First-principles data

Sr$_{2}$CaReS$_{6}$ (I4/m) | PBEsol | volumetric mass density: 4.355 g/cm³ | average nearest-neighbor distance: 2.507 Å | a-axis lattice constant: 6.665 Å | length of lattice vector c: 10.20 Å | mean separation ⟨d⟩ between strontium and its 8 closest neighbors: 3.166 Å
HfTa$_{2}$Nb$_{3}$N$_{6}$ (Cm) | PBE | volumetric mass density: 11.35 g/cm³ | average nearest-neighbor distance: 2.192 Å | a-axis lattice constant: 16.33 Å | unit-cell edge length b: 3.125 Å | length of lattice vector c: 5.470 Å | β angle of the conventional unit cell: 108.8 degrees
Al$_{4}$AsP$_{3}$O$_{16}$ (I$\bar{4}$) | PBEsol | volumetric mass density: 2.311 g/cm³ | average nearest-neighbor distance: 1.602 Å | a-axis lattice constant: 7.153 Å | length of lattice vector c: 14.94 Å | mean separation ⟨d⟩ between arsenic and its 4 closest neighbors: 1.692 Å | mean separation ⟨d⟩ between phosphorus and its 4 closest neighbors: 1.534 Å
MgCdAl$_{2}$Ga$_{2}$O$_{8}$ (Imm2) | PBEsol | volumetric mass density: 5.159 g/cm³ | average nearest-neighbor distance: 1.956 Å | a-axis lattice constant: 5.867 Å | unit-cell edge length b: 5.981 Å | length of lattice vector c: 8.404 Å | mean separation ⟨d⟩ between gallium and its 6 closest neighbors: 2.006 Å